Computed values

Ga3AsP3H3 (Cmc2_1, #36)
functional: HSEsol
theoretical bandgap: 2.27 eV